With r2SCAN + T-matrix and Boltzmann transport, we obtain for the S_C defect in 4H-silicon carbide [P63mc, hexagonal] (4H structure, h site of the C sublattice, 1 × 10^20 charge-neutral defects per cm³) (remark: this method missed its lab check) a mean phonon-defect scattering rate (2 THz) of 0.15 ns⁻¹, a mean phonon-defect scattering rate (3 THz) of 0.85 ns⁻¹, a mean phonon-defect scattering rate (4 THz) of 3.2 ns⁻¹, a mean phonon-defect scattering rate (6 THz) of 36 ns⁻¹, a mean phonon-defect scattering rate (8 THz) of 170 ns⁻¹ and a mean phonon-defect scattering rate (12 THz) of 95 ns⁻¹.